DFT results

Crystal	Symmetry	Theory	Bulk modulus B_0 [GPa]
cubic AgAl6Li	Fm-3m, cubic	r²SCAN	83
Sc2Hf4GeSe12	C2/m	r²SCAN	36